Relaxed structures from a DFT study of interstitial O near the interface of amorphous HfO2 on amorphous In2O3

They can include metastable forms and reference structures, such as a clean host or a free molecule. Learned potentials proposed many of the starting structures, and made any amorphous part.

A periodic cell (Hf80In104O317, charge -2), relaxed in HSE06:
501
Lattice="11 11 0 -11 11 0 0 0 26.2338" pbc="T T T"
O -0.152 9.476 0.022
O -0.207 20.482 0.025
O -3.417 3.818 0.076
Hf -3.364 8.11 0.22
Hf -5.237 5.326 0.27
O -1.541 7.181 0.299
Hf 7.684 8.06 0.298
O -5.273 9.407 0.31
O 5.715 9.391 0.359
Hf -5.483 16.496 0.367
O -1.492 18.133 0.391
O 3.798 6.412 0.547
O -9.984 11.799 0.525
O -0.052 15.55 0.462
In 1.868 16.584 0.54
O 3.975 17.319 0.451
In -1.248 11.188 0.644
In 9.629 11.151 0.635
O 0.967 11.857 0.556
In 1.719 5.649 0.729
O -3.335 11.812 0.741
O 7.615 11.96 0.733
O 2.507 3.639 0.813
O -0.398 4.554 0.785
O 2.649 14.601 0.991
O -8.278 9.75 1.089
O 2.657 9.779 1.078
In 0.661 2.754 1.242
In -6.99 8.17 1.275
In 4.05 8.311 1.323
In -5.342 11.293 1.408
In 5.664 11.333 1.384
In 0.692 13.863 1.399
O -4.372 6.974 1.551
O 6.52 7.013 1.639
O -7.262 12.335 1.609
O 3.726 12.272 1.609
O -2.378 9.364 1.682
O 8.56 9.393 1.668
O -1.165 1.878 1.889
In -0.312 8.364 1.901
O -1.159 12.916 1.929
In -0.156 19.251 1.85
O 1.532 7.398 2.047
In -3.103 13.824 2.044
In 7.829 13.81 1.985
O 1.725 18.242 2.021
O -5.469 15.563 2.131
O 5.485 15.575 2.108
In -8.925 11.176 2.449
In 2.058 11.182 2.459
O -4.904 12.962 2.636
O 6.038 12.989 2.681
In 4.146 14.058 2.696
O 1.198 4.939 2.839
In -6.791 14.037 2.761
O 1.014 15.788 2.927
In -0.887 5.22 2.952
O -2.733 15.688 2.984
O 0.277 21.058 3.024
O -2.886 4.651 3.106
O 0.168 10.167 3.127
O 1.309 2.01 3.208
O -6.669 7.489 3.33
O 4.152 7.622 3.33
O -5.383 10.217 3.31
O 5.607 10.227 3.295
O 1.294 12.962 3.29
In -4.742 6.05 3.403
In -3.518 9.27 3.36
In 7.446 9.255 3.364
In -4.434 16.88 3.439
O -0.986 7.221 3.586
In -0.866 16.296 3.586
O -0.851 18.4 3.697
In 2.293 6.564 3.802
In 2.371 17.408 3.791
In -0.733 1.554 3.939
In -0.767 12.429 3.959
O 8.227 12.989 4.079
O -2.783 13.056 4.135
O 3.51 4.489 4.197
O 3.459 15.526 4.178
O -3.801 7.6 4.413
O 7.262 7.557 4.41
O -0.608 3.621 4.506
O -8.311 10.573 4.496
O 2.669 10.604 4.506
In 1.537 3.698 4.59
In -4.653 11.988 4.604
In 6.311 11.989 4.58
O -6.606 13.009 4.681
O 4.287 13.06 4.667
In 1.55 14.604 4.663
In -6.744 9.062 4.796
In 4.229 9.107 4.818
O -0.582 14.419 4.771
O -3.087 10.502 4.946
O 7.87 10.447 4.981
In 0.816 20.565 4.987
In 0.818 9.657 5.092
In -2.849 3.784 5.171
O 2.29 19.029 5.234
O -4.723 5.127 5.332
O 2.245 8.095 5.328
O -4.583 16.033 5.415
In -2.008 7.395 5.499
O -0.272 0.484 5.633
O 1.313 5.616 5.606
In -2.687 14.591 5.577
O 1.305 16.584 5.613
In -1.991 18.522 5.586
O -0.326 11.463 5.724
O -1.744 16.494 5.671
In -6.22 14.758 5.83
In 4.755 14.766 5.82
O -1.972 5.437 5.971
In -7.8 11.897 6.117
In 3.207 11.913 6.134
O -5.902 10.736 6.198
O 5.111 10.774 6.155
O 6.662 13.519 6.153
O 1.797 2.525 6.296
O -4.317 13.439 6.263
O -0.658 8.822 6.363
O 1.8 13.547 6.434
O -0.605 19.895 6.409
O -6.337 7.957 6.591
O 4.697 7.983 6.58
In 9.05 10.567 6.634
In -2.021 10.43 6.686
In -0.249 4.953 6.979
In 2.627 6.728 6.987
In -0.207 15.96 7.027
In 2.652 17.734 6.982
In -4.928 6.383 7.11
In 6.048 6.381 7.129
O -3.345 7.9 7.12
O 7.646 7.866 7.148
O 4.207 5.265 7.245
O 4.211 16.25 7.263
O -1.334 14.133 7.449
In 0.385 1.594 7.532
O -1.154 3.085 7.532
In 0.324 12.569 7.54
O -6.816 13.386 7.468
O 4.212 13.372 7.476
O -9.077 10.93 7.634
O 1.899 10.89 7.573
In -5.271 9.371 7.848
In 5.784 9.374 7.827
In 6.047 12.421 7.795
In -5.014 12.386 7.875
O 7.454 10.809 8.035
O 1.572 4.992 8.149
O -3.586 10.781 8.087
O 1.598 16.019 8.169
O -0.873 6.449 8.35
O -0.888 17.431 8.345
O -0.853 11.053 8.381
O 10.184 11.072 8.371
O 1.701 18.696 8.537
In 2.997 3.643 8.593
O -3.704 5.175 8.613
O 1.708 7.686 8.556
In 0.403 9.261 8.599
In 2.983 14.613 8.581
O -3.684 16.166 8.601
In 0.437 20.296 8.593
O 4.772 10.966 8.939
In -2.695 7.18 9.038
O -6.278 10.988 9.023
O -5.009 7.706 9.071
O 5.986 7.694 9.076
In -2.693 18.186 9.06
In -2.237 3.526 9.319
O 1.554 2.179 9.376
O 1.547 13.133 9.369
In -2.256 14.512 9.36
In 2.728 11.319 9.538
O 6.673 13.389 9.545
In -8.305 11.367 9.63
O -4.38 13.404 9.593
In 0.71 6.052 9.7
O -1.413 8.869 9.694
In 0.729 17.063 9.735
O -1.379 19.86 9.686
In -2.351 10.813 10.009
In 8.682 10.791 9.973
O -0.499 15.337 10.007
O -0.563 4.411 10.128
O 4.099 4.228 10.187
O 4.079 15.148 10.213
In -4.917 15.5 10.168
In 6.062 15.473 10.155
O 1.447 9.948 10.379
O -9.57 9.966 10.46
O -1.647 1.796 10.608
O -1.668 12.81 10.608
O 6.748 9.986 10.793
In 5.695 11.79 10.77
O -4.329 10.044 10.854
In -5.399 11.872 10.856
In 0.385 2.876 11.083
In -5.291 8.005 11.127
In 5.708 8.009 11.139
In 0.429 13.892 11.118
O -3.062 7.305 11.157
O -7.388 7.436 11.222
O -3.037 18.306 11.153
O -3.173 4.254 11.312
O 3.601 7.434 11.273
O 3.724 12.018 11.258
O -3.144 15.261 11.316
O 0.471 7.132 11.433
O -7.365 12.166 11.357
O 1.689 15.797 11.533
O 0.503 18.182 11.451
O 1.724 4.716 11.566
O -5.261 5.899 11.694
O 5.773 5.917 11.712
In -1.294 8.272 11.796
In 1.994 8.587 11.839
In -1.273 19.258 11.804
In 2.056 19.583 11.891
In 3.699 5.421 11.961
In 3.671 16.425 11.959
O -1.963 10.283 12.072
O 9.066 10.255 12.065
In -2.657 13.591 12.433
In 8.312 13.586 12.408
O -4.238 12.238 12.481
O 6.765 12.18 12.461
O 0.99 1.575 12.692
In -3.366 5.877 12.736
In -3.297 16.887 12.716
O 1.15 12.753 12.771
O -0.732 3.645 12.88
In 0.221 5.481 12.896
In 3.214 13.087 12.931
O -0.74 14.691 12.87
In 0.267 16.532 12.989
In -3.844 10.296 13.143
In -7.942 13.256 13.069
O -6.514 14.707 13.119
O 4.402 14.7 13.123
O -5.137 8.688 13.159
O 5.827 8.692 13.168
In 7.219 10.251 13.217
O 0.249 9.025 13.252
In 10.565 11.003 13.258
O 0.231 20.058 13.321
O -1.512 6.778 13.376
O -1.469 17.788 13.382
O 3.092 9.039 13.549
O -7.828 8.982 13.602
In -0.751 10.781 13.697
O 9.276 12.508 13.96
O -1.679 12.592 14.028
O 1.644 3.856 14.239
O 4.011 6.072 14.169
O -3.755 14.431 14.205
O 7.195 14.529 14.154
O 3.967 17.107 14.17
O 1.512 15.142 14.314
O -4.413 6.106 14.538
Hf 0.143 2.6 14.595
O -2.096 9.403 14.643
O 3.682 11.917 14.555
O -7.323 11.994 14.587
Hf 0.212 13.685 14.554
O -4.22 16.98 14.564
O 0.799 6.381 14.703
Hf -6.326 8.085 14.746
Hf 4.496 8.066 14.69
O 8.706 9.224 14.736
O 0.804 17.564 14.75
In -8.682 10.386 14.845
In 2.188 10.392 14.761
Hf -5.55 15.296 14.806
Hf 5.378 15.346 14.786
Hf -0.616 7.863 15.145
O -4.049 11.332 15.121
O 6.892 11.309 15.121
O -10.434 11.523 15.09
Hf -0.537 19.075 15.148
O 0.556 11.596 15.154
Hf 2.451 5.463 15.509
Hf 7.918 13.166 15.542
O -1.339 3.522 15.577
Hf -3.005 13.182 15.631
Hf 2.43 16.587 15.551
O -1.285 14.575 15.685
O -4.485 8.478 15.785
O 1.006 8.913 15.795
O 1.228 19.875 15.795
O 3.631 3.84 15.931
O 6.084 8.37 15.86
O -6.968 9.75 16.015
O 3.598 14.934 15.981
O -1.801 6.284 16.109
O 3.741 9.744 16.106
Hf -6.043 11.639 16.19
Hf 4.875 11.624 16.209
O 5.848 13.547 16.19
O 3.246 7.205 16.28
O -5.062 13.59 16.259
O -1.741 17.539 16.262
Hf -3.832 17.847 16.429
O 3.421 18.253 16.372
Hf -3.771 6.738 16.507
Hf -2.974 9.994 16.492
Hf 8.068 10.085 16.504
O 0.858 2.416 16.622
O -1.792 11.682 16.587
O 9.145 11.822 16.56
O 0.977 13.528 16.591
O -5.207 5.279 16.669
O -5.281 16.356 16.683
O -1.442 8.674 16.97
O -0.931 20.463 16.963
Hf -1.565 4.579 17.257
Hf -1.608 15.744 17.269
Hf 0.06 0.729 17.433
O -2.965 3.099 17.404
O 1.763 5.02 17.353
Hf 2.295 8.614 17.354
O 6.221 10.71 17.449
Hf 0.129 11.916 17.442
O 1.744 16.162 17.403
O -4.712 10.712 17.461
O -2.954 14.222 17.478
Hf 2.261 19.511 17.454
Hf 2.568 3.092 17.646
O 3.523 12.137 17.574
O -7.359 12.159 17.584
Hf 2.609 14.19 17.692
O 7.842 8.391 17.752
O -9.447 10.417 17.913
Hf 6.262 14.902 17.975
Hf -4.757 14.986 17.996
O 0.774 7.437 18.098
O 1.165 10.318 18.068
O -3.149 5.455 18.166
O -3.982 7.894 18.241
O -3.358 16.628 18.218
O 0.632 18.55 18.201
O -6.598 14.414 18.552
O 4.423 14.338 18.675
O -0.339 4.403 18.777
O -2.498 10.139 18.784
O -0.421 15.477 18.787
O 8.421 10.422 18.878
Hf -1.167 19.679 18.851
O 1.491 1.678 18.961
Hf -0.792 8.609 18.964
O -0.949 12.571 19.048
O 1.487 12.74 18.977
O -0.923 1.53 19.102
O -7.772 9.06 19.23
O 3.21 9.104 19.172
Hf -4.487 9.714 19.193
Hf 6.504 9.805 19.204
Hf 1.236 5.801 19.336
Hf -8.083 11.182 19.4
Hf 1.095 16.865 19.397
O 5.852 7.954 19.476
Hf 2.898 11.223 19.485
O 5.87 16.115 19.519
O 2.133 3.885 19.638
O 3.156 6.286 19.596
O 2.086 15.01 19.62
O 3.099 17.339 19.618
O 4.95 10.951 19.826
O -1.877 7.244 19.879
O -6.03 10.907 19.862
O -1.939 18.175 19.902
Hf -3.874 6.624 20.026
O -4.875 15.477 20.05
Hf 0.222 2.92 20.158
Hf 0.214 13.951 20.182
Hf -3.875 17.411 20.225
O -5.234 8.241 20.277
Hf 4.068 15.524 20.344
O -0.578 20.906 20.318
O -0.513 9.962 20.415
Hf -2.056 11.536 20.454
Hf 8.827 11.681 20.52
O 7.184 13.033 20.46
Hf -6.901 14.675 20.522
O 0.482 7.491 20.561
Hf 4.015 7.691 20.552
O -3.788 12.811 20.586
Hf -7.099 7.763 20.703
O 0.496 18.429 20.741
O -7.4 12.73 20.848
O 3.454 12.661 20.924
O -3.784 10.33 21.057
O 7.151 10.403 21.138
O 0.225 4.91 21.167
O -2.761 5.19 21.225
O -9.098 10.734 21.206
O 0.189 15.896 21.204
O 1.943 10.637 21.279
O -2.593 16.117 21.265
O -1.438 2.504 21.445
Hf 5.422 12.265 21.394
O -1.431 13.42 21.357
O -5.833 6.285 21.505
O 5.443 6.608 21.491
Hf -5.366 11.806 21.555
O 5.207 14.434 21.633
Hf -1.172 6.489 21.821
Hf 0.838 9.035 21.845
Hf -3.55 14.476 21.838
Hf 0.742 20.135 21.8
Hf -1.162 17.532 21.875
O 1.071 2.48 22.024
O 3.199 4.697 21.969
O -3.287 7.569 22
O 1.014 13.444 22.028
O 2.949 15.856 22.028
O -3.221 18.534 21.99
O 2.783 8.06 22.096
O -5.612 13.848 22.116
Hf 7.468 14.487 22.076
O 2.675 19.154 22.178
O -1.742 11.092 22.419
O 9.244 11.189 22.477
O -1.042 8.447 22.655
O -6.749 10.902 22.712
O -1.062 19.51 22.683
O 4.458 11.108 22.758
Hf -8.5 12.067 22.791
Hf 2.515 12.062 22.777
Hf -3.013 9.513 22.906
Hf 1.334 4.47 23.005
Hf 7.981 9.569 22.951
O 0.723 6.482 23.079
O 6.483 12.928 23.068
Hf 1.237 15.419 23.058
O -4.558 15.779 23.179
Hf -4.697 6.782 23.286
Hf -0.784 12.715 23.303
O 0.572 17.434 23.259
Hf -0.708 1.821 23.373
O -4.562 4.765 23.372
Hf 6.46 6.803 23.4
O 6.008 8.794 23.469
O -4.263 11.281 23.549
O -2.831 13.721 23.518
Hf 4.362 15.415 23.503
O -4.942 8.822 23.576
Hf -6.565 15.4 23.623
O -2.461 3.138 23.78
O -10.168 11.535 23.798
O 0.807 11.523 23.805
O -7.926 13.777 23.784
O 2.999 13.821 23.751
O -1.662 6.157 23.903
O 1.097 8.949 23.92
O -1.82 17.17 23.933
O 4.41 17.449 23.917
O 1.032 19.982 23.904
O 4.544 6.431 23.988
Hf 2.586 7.264 24.071
O -0.294 14.557 24.074
Hf 2.505 18.268 24.08
O 0.027 3.593 24.246
O 7.089 10.814 24.304
O 2.534 5.191 24.45
Hf 5.037 10.27 24.546
Hf -6.041 10.265 24.552
O 2.389 16.174 24.569
Hf -0.591 7.798 24.726
Hf -0.598 18.781 24.732
O 8.5 8.72 24.789
O -2.468 8.979 24.791
O -7.877 11.422 24.844
O 3.127 11.436 24.81
Hf 7.348 12.722 24.943
O -7.577 8.896 24.965
O 3.447 8.898 24.991
O -1.673 12.066 25.039
O 9.384 12.221 25.096
Hf -3.597 12.706 25.109
In -1.681 4.576 25.283
O -4.185 6.645 25.287
In -1.616 15.639 25.349
O 4.873 14.893 25.423
O -4.177 17.53 25.425
Hf -9.319 10.154 25.521
Hf 1.699 10.201 25.506
O -6.024 14.874 25.522
O 1.139 7.095 25.601
O -5.555 12.076 25.609
O 5.401 12.138 25.614
O 1.195 18.284 25.691
In 3.56 13.25 25.839
In -7.449 13.244 25.85
O -3.163 14.514 26.203
